- tetragonal NpS2 [P4/nmm], (001)-oriented surface, thickness t = 14.9 Å: r2SCAN meta-GGA work function 4.9 eV
- Ca2PtP [Amm2], (010) surface, 4.3 Å film: r2SCAN+SOC work function 2.1 eV
- purple plague (AuAl2), (311)-oriented slab, thickness ≈ 13 Å, In substituted for the outermost Al: HSE06 hybrid DFT work function 4.5 eV
- tetragonal SrLa2Ag [P4mm], (110)-oriented surface, thickness t = 10.6 Å: v2-sregTM work function 2.8 eV
- tetragonal TaWGe2Si2 [P4/mmm], (110)-oriented surface, thickness t = 9.3 Å: r2SCAN meta-GGA work function 4.3 eV
- MoCo2Pt, (100) film, about 7 Å thick, with Rh for the outermost Co: HSE06 hybrid DFT (remark: doubtful) work function 5.0 eV
- Sr2AuBi, (110)-oriented slab, thickness ≈ 8 Å, Sb substituted for the outermost Bi: DFT-LDA work function 3.3 eV
- cubic RhInBi [F-43m], (110)-oriented surface, thickness t = 6.8 Å: GGA-PBEsol work function 4.3 eV
- tetragonal MoCu5 [P4/mmm], (110)-oriented surface, thickness t = 7.2 Å: r2SCAN meta-GGA work function 4.4 eV
- SrIr2Si2 [P4/nmm], (100) surface, 4.1 Å film: HSE06 hybrid DFT work function 3.5 eV
- monoclinic V3PtN [C2/m], (100)-oriented surface, thickness t = 13.2 Å: GGA-PBEsol work function 4.9 eV
- tetragonal Hf2In4Ga [P4/mbm], (100)-oriented surface, thickness t = 5.0 Å: GGA-PBEsol work function 4.3 eV
- tetragonal V2WRh [P4/mmm], (110)-oriented surface, thickness t = 6.4 Å: r2SCAN meta-GGA work function 4.7 eV
- orthorhombic Rb2PdSe2 [Immm], (100)-oriented surface, thickness t = 3.8 Å: TASK work function 3.1 eV
- Fe2IrRh6 [C2/m], (001) surface, 12.9 Å film: r2SCAN+rVV10 work function 5.1 eV
- cubic Y2CoZn [Fm-3m], (110)-oriented surface, thickness t = 9.6 Å: r2SCAN+rVV10 work function 3.4 eV
- trigonal Pt2Ag [P-3m1], (0001)-oriented surface, thickness t = 14.0 Å: HSE06 hybrid DFT work function 5.9 eV
- SrScIn, (100)-oriented slab, slab thickness of about 7 Å, surface indexed in the ordered cell: GGA-PBEsol work function 3.3 eV
- monoclinic Mg2La3In4 [C2/m], (110)-oriented surface, thickness t = 9.0 Å: GGA-PBEsol work function 3.2 eV
- orthorhombic Ba2Cu3O5 [Immm], (010)-oriented surface, thickness t = 7.9 Å: HISS work function 4.3 eV
- tetragonal PdFeOTe [P4/nmm], (101)-oriented surface, thickness t = 10.5 Å: GGA-PBEsol (remark: doubtful: the cells may differ in a second way, such as a distortion that only some of them made, so their differences needn't come from the stated change) work function 4.7 eV
- hexagonal CuIn [P6/mmm], (10-10)-oriented surface, thickness t = 6.1 Å: GGA-PBEsol work function 4.2 eV
- LaYIrGa, (010)-oriented slab, film thickness ~10 Å, plane indexed on the ordered lattice, Sn replacing the outermost Ga atoms: HSE06 hybrid DFT work function 3.1 eV
- tetragonal Y5Ir4In [P4/mmm], (110)-oriented surface, thickness t = 9.4 Å: HSE06 hybrid DFT work function 3.6 eV